DFT results

DFT (r2SCAN) gives Ni6Au3Zn2Cu (C2/m) a density of states within about 0.4 eV of the Fermi energy of 0.803 states/eV per atom, a spin polarization near the Fermi level of -59.81 % and a largest local spin magnetic moment μ_spin of 0.540 Bohr magnetons.
AM05 gives Hf6Al3CN2 (C2/m) a density of states within about 0.4 eV of the Fermi energy of 0.313 states/eV per atom.
hybrid DFT (HSE06) predicts that Hf3TiSe5Te3 (P3m1) (at 4 GPa) has a density of states within about 0.4 eV of the Fermi energy of 0.202 states/eV per atom.
hybrid DFT (HSE06) predicts that Ti4Ta4SiGe3 (Amm2) has a density of states within about 0.4 eV of the Fermi energy of 0.427 states/eV per atom.
WC gives the sodium lithium nickel oxide NaLiNi2O4 (P-1) (remark: doubtful) a density of states within about 0.4 eV of the Fermi energy of 0.434 states/eV per atom, a spin polarization near the Fermi level of 68.42 % and a largest local spin magnetic moment μ_spin of 1.194 Bohr magnetons.
DFT (LDA) predicts that ZrTa3Si4Te4 (I4mm) (+2.4% biaxial strain in the (001) plane, other dimensions held) has a density of states within about 0.4 eV of the Fermi energy of 0.403 states/eV per atom.
N12 predicts that the indium copper gallium oxide InCu2Ga3O6 (C2/m) has a density of states within about 0.4 eV of the Fermi energy of 0.089 states/eV per atom.
DFT-PBEsol gives the thallium silicide Tl6Si5 (R-3c) a density of states within about 0.4 eV of the Fermi energy of 0.301 states/eV per atom, a G_Hill of 19.21 GPa, an aggregate Young's modulus Y (VRH) of 50.93 GPa, an elastic modulus C11 of 70.97 GPa, an elastic modulus C12 of 35.30 GPa and an elastic modulus C13 of 36.08 GPa.
hybrid DFT (HSE06) predicts that the titanium manganese germanide Ti7MnGe4 (C2/m) ((001) in-plane biaxial strain of +0.8%) has a density of states within about 0.4 eV of the Fermi energy of 0.528 states/eV per atom, an E(ε) − E(0) of 2.262 meV/atom and a mean biaxial stress (tension positive) of 2.822 GPa.
r2SCAN+rVV10 predicts that LaNiN2 (P4/mmm) has a density of states within about 0.4 eV of the Fermi energy of 0.842 states/eV per atom.
DFT (r2SCAN) predicts that Pt2PdAu3 (P-3m1) has a density of states within about 0.4 eV of the Fermi energy of 0.636 states/eV per atom and an ω_max(Γ) of the simulation cell of 183.1 cm^-1.
OFR2 gives Mo3C2P (R32) a density of states within about 0.4 eV of the Fermi energy of 0.297 states/eV per atom and a ΔE_mix vs. P-6m2 MoP and P-6m2 MoC of 197.3 meV/atom.
DFT (r2SCAN) predicts that the Nb-Mo-W compound Nb2MoW (Imm2) has a density of states within about 0.4 eV of the Fermi energy of 0.697 states/eV per atom, an ω_max(Γ) of the simulation cell of 255.6 cm^-1 and a ΔE_mix vs. Fd-3m NbW and Fd-3m NbMo of 0.386 meV/atom.
r2SCAN+rVV10 predicts that the tantalum niobium nitride Ta2NbN3 (Amm2) has a density of states within about 0.4 eV of the Fermi energy of 0.063 states/eV per atom.
WC predicts that the Cr-Au compound CrAu5 (Pmmm) has a density of states within about 0.4 eV of the Fermi energy of 0.365 states/eV per atom and a largest local spin magnetic moment μ_spin of 3.905 Bohr magnetons.
optB88-vdW predicts that GaBNSb (Cm) has a density of states within about 0.4 eV of the Fermi energy of 0.141 states/eV per atom.
DFT (r2SCAN) gives Ni2MoWGe4Si4 (C222) (on the lattice of Ti2MoWGe4Si4) a density of states within about 0.4 eV of the Fermi energy of 0.633 states/eV per atom.
DFT (LDA) predicts that NbVAu2Al2 (C2/m) has a density of states within about 0.4 eV of the Fermi energy of 0.827 states/eV per atom, a spin polarization near the Fermi level of 15.13 % and a largest local spin magnetic moment μ_spin of 1.432 Bohr magnetons.
hybrid DFT (HSE06) predicts that Pt4Pd6LiCu (I4/mmm) has a density of states within about 0.4 eV of the Fermi energy of 0.845 states/eV per atom and a ΔE_mix vs. P4/mmm Pt2Pd3Cu and P4/mmm Pt2Pd3Li of -7.619 meV/atom.
HSE06+D3(BJ) gives TaPt2Se5Te (Cm) a density of states within about 0.4 eV of the Fermi energy of 0.206 states/eV per atom.
r2SCAN+SOC gives La3Y3Zn3AlGa2 (Imm2) a density of states within about 0.4 eV of the Fermi energy of 0.686 states/eV per atom.
AM05 predicts that Y2SbTe (C2/m) has a density of states within about 0.4 eV of the Fermi energy of 0.414 states/eV per atom.
OFR2 gives NiTeO (P4/nmm) (remark: doubtful: a missing or small moment may come from starting with too little spin, or none) a density of states within about 0.4 eV of the Fermi energy of 0.765 states/eV per atom.
DFT (r2SCAN) predicts that AlB2-type ZrB2 (P6/mmm) has a density of states within about 0.4 eV of the Fermi energy of 0.104 states/eV per atom, a Drude plasma energy ħω_p averaged over directions of 4.541 eV, a ħω_p,ab of 4.589 eV, a bare c-axis plasma frequency ω_p,c of 4.443 eV, a ⟨ρλ⟩ (orientational average) of 23.00 10⁻¹⁶ Ω m² and a product of resistivity and electron mean free path in the ab plane of 22.51 10⁻¹⁶ Ω m².